Simulation summary

## Ti5Cu2Ni (I4/mmm)
DFT-PBEsol results
remark: doubtful: the cell and its end members may not have kept one structure
mixing energy relative to Ti5Ni3 and Ti5Cu3 in the Im-3m structure: 5.867 meV/atom